DFT results

HSE run on CaPb4S5 [Immm] finished: calculated bandgap = 1.32 eV
BLYP run on HfO8Si2Ti [C222, #21], -1.5% [010] uniaxial strain finished: calculated bandgap = 2.46 eV
MN12-SX run on LiNbO2 [P6_3/mmc, #194] finished: calculated bandgap = 2.54 eV
PBEsol0 run on Al2Ga4InN7 [R3m, #160] finished: calculated bandgap = 3.21 eV
HSE run on NVW [P3m1, #156] finished: calculated bandgap = 0.00 eV
r²SCAN run on Na2CaSnSTe3 [Cm] finished: calculated bandgap = 1.41 eV
HSE run on Cu5In [C2/m] finished: calculated bandgap = 0.00 eV
vdW-DF2 run on ordered CdSe0.25S0.75 [P-43m, #215] finished: calculated bandgap = 0.46 eV
r²SCAN run on PbS3Sn2 [P-3m1, #164], using the PbSn2Se3 cell parameters finished: calculated bandgap = 0.31 eV
HSE12s run on ordered Cd0.75Hg0.25Se [R3m, #160] finished: calculated bandgap = 0.98 eV
r2SCANh run on Al4As2PSb [I-4, #82] finished: calculated bandgap = 1.86 eV
HSE run on LaNiZn [P4/nmm], on the lattice of LaNiAl finished: calculated bandgap = 0.00 eV